DFT results

Formula	Symmetry	Case	Method	Remark	Result
Sr5Ir3O12	P-62m	Pt substituting for Ir, 1 in 6	DFT (LDA)	-	density of states within about 0.4 eV of the Fermi level 0.512 states/eV per atom
Pd12Au3Sb	P4/mmm	Pt substituting for Au (site 1 of 2), 1 in 6	DFT-PBEsol	-	density of states within about 0.4 eV of the Fermi level 1.159 states/eV per atom
Al₆Ni₄CoRh	Pmm2	gold-for-nickel substitution (Au_Ni) (site 4 of 4), 1 out of 8	r2SCAN+rVV10	-	density of states within about 0.4 eV of the Fermi level 0.400 states/eV per atom; spin polarisation near the Fermi level -10.88 %; net spin moment of the cell 3.029 μB; largest spin moment on one atom 1.178 μB
Al₂Nb₃ZrC₂	P3m1	-	DFT-HSE06	-	density of states within about 0.4 eV of the Fermi level 0.292 states/eV per atom
MgRh4Zn2Ge	P4/mmm	neutral Ge vacancy, 32-atom cell	GAM	-	density of states within about 0.4 eV of the Fermi level 0.564 states/eV per atom
CoFeP₄	P2/m	neutral phosphorus vacancy defect (v_P) (next to 1 Co, 2 Fe and 1 P), simulation box of 24 atoms	DFT-PBEsol	-	density of states within about 0.4 eV of the Fermi level 0.349 states/eV per atom; spin polarisation near the Fermi level -1.43 %; net spin moment of the cell 0.738 μB; largest spin moment on one atom 0.340 μB
Al₄InZn₃Sr₂	P4̄m2	neutral antisite strontium on the aluminum sublattice (Sr_Al) (site 1 of 3), simulation box of 30 atoms	DFT-PBEsol	-	density of states within about 0.4 eV of the Fermi level 0.368 states/eV per atom
Al₃₉MgMo₈	C2	-	vdW-DF3-opt2	-	density of states within about 0.4 eV of the Fermi level 0.207 states/eV per atom
ordered Ba₀.₂₅Ca₀.₇₅Al₂	R3m	neutral aluminum vacancy defect (v_Al) (site 3 of 4), simulation box of 48 atoms	DFT-r2SCAN	-	density of states within about 0.4 eV of the Fermi level 0.472 states/eV per atom
Bi₃Zr₄	I4̄3d	neutral zirconium self-interstitial (Zrᵢ), simulation box of 28 atoms	HSE12s	-	density of states within about 0.4 eV of the Fermi level 0.564 states/eV per atom
Fe₃VZr₂	P6₃/mmc	-	WC	doubtful	density of states within about 0.4 eV of the Fermi level 1.105 states/eV per atom; spin polarisation near the Fermi level 0.65 %; largest spin moment on one atom 1.691 μB
Co₇Nb	Fm3̄m	-	GAM	-	density of states within about 0.4 eV of the Fermi level 1.075 states/eV per atom; spin polarisation near the Fermi level -77.24 %; largest spin moment on one atom 2.037 μB